Calculated properties

1. a bilayer of WSiGeN4 (N-Si-N-W-N-Ge-N from the bottom) on WSi2N4 in AbBcBbA CaAbAaC stacking, sites lettered from the bottom, anions in capitals, strained to a common lattice: DFT (LDA) (remark: not checked against measurements) valence band maximum relative to the vacuum above -5.798 eV, conduction band minimum relative to the vacuum above -4.092 eV
2. monolayer TaOClI in the NbOI2 structure with alternating Cl and I bridges and metal–metal dimers across the Cl bridges, structure relaxed starting from a polar configuration: r2SCAN+rVV10 (remark: not checked against measurements; it has no polar well) valence band maximum relative to the vacuum above (at X) -5.761 eV, conduction band minimum relative to the vacuum above (at Y) -4.631 eV
3. bilayer of GaSe-type GaInS2 (S-Ga-In-S from the bottom) on SnSe2 in AbC AccA stacking, bottom-up stacking notation, uppercase anions, strained into a commensurate 1×1 cell: rev-vdW-DF2 (remark: not checked against measurements) valence band maximum relative to the vacuum above -6.270 eV, conduction band minimum relative to the vacuum above -5.632 eV
4. parallel bilayer of GaSe-type AlTe in AbbA BccB stacking, stacking listed bottom to top, anions in uppercase: rev-vdW-DF2 (remark: not checked against measurements) valence band maximum relative to the vacuum above -5.229 eV, conduction band minimum relative to the vacuum above -3.823 eV
5. a bilayer of BiTeBr (Te-Bi-Br from the bottom) in AbC AcB stacking, sites lettered from the bottom, anions in capitals: optB86b-vdW (remark: not checked against measurements) valence band maximum relative to the vacuum above -6.628 eV, conduction band minimum relative to the vacuum above -5.621 eV
6. single-layer α-In2Se3-structured In2S2Se with atomic planes S/In/S/In/Se from the bottom up, polar form: fourfold metal down, structure: reversed, fourfold metal up, lattice of the polar form: DFT (LDA) (remark: not checked against measurements) valence band maximum relative to the vacuum above -5.571 eV, conduction band minimum relative to the vacuum above -4.180 eV
7. AbA–BcB stacking of bilayer MoSSe with its S-Mo-Se sheets in S-to-S contact, under -4% biaxial strain, stacking listed bottom to top, anions in uppercase: optB86b-vdW (remark: not checked against measurements) valence band maximum relative to the vacuum above -5.123 eV, conduction band minimum relative to the vacuum above -3.974 eV
8. bilayer GaSe-structure In2SeTe in AbbA BaaB stacking with Te faces meeting at the interface (Se-In-In-Te below, Te-In-In-Se above), stacking listed bottom to top, anions in uppercase: rev-vdW-DF2 (remark: not checked against measurements) valence band maximum relative to the vacuum above -5.695 eV, conduction band minimum relative to the vacuum above -4.937 eV
9. antiparallel bilayer of H-WTe2 in AbA CbC stacking, stacking listed bottom to top, anions in uppercase: r2SCAN+rVV10 (remark: not checked against measurements) valence band maximum relative to the vacuum above (at K) -4.881 eV, share of the valence band maximum on layer 1 from the bottom 50 %, share of the valence band maximum on layer 2 from the bottom 50 %, conduction band minimum relative to the vacuum above (at K) -3.713 eV, share of the conduction band minimum on layer 1 from the bottom 50 %, share of the conduction band minimum on layer 2 from the bottom 50 %
10. bilayer of WSiGeN4 (N-Si-N-W-N-Ge-N from the bottom) in AbBcBbA BcCaCcB stacking, stacking listed bottom to top, anions in uppercase: DFT (LDA) (remark: not checked against measurements) valence band maximum relative to the vacuum above -5.673 eV, conduction band minimum relative to the vacuum above -4.419 eV
11. PtSSe on ZrS2 with the Se plane at the interface (Se-Pt-S upward), AbC AbC stacking, bottom-up stacking notation, uppercase anions, strained into a commensurate 1×1 cell: rev-vdW-DF2 (remark: not checked against measurements) valence band maximum relative to the vacuum above -6.558 eV, conduction band minimum relative to the vacuum above -6.171 eV
12. an antiparallel bilayer of CdI2-type ZnBr2 on GaSe in AbbA BaC stacking, sites lettered from the bottom, anions in capitals, strained to a common lattice: HSE06 on r2SCAN+rVV10 geometries (remark: not checked against measurements) valence band maximum relative to the vacuum above (at 0.21 of the way from Γ to K) -6.235 eV, share of the valence band maximum on layer 1 from the bottom 96 %, share of the valence band maximum on layer 2 from the bottom 4 %, conduction band minimum relative to the vacuum above (at Γ) -3.307 eV, share of the conduction band minimum on layer 1 from the bottom 83 %, share of the conduction band minimum on layer 2 from the bottom 17 %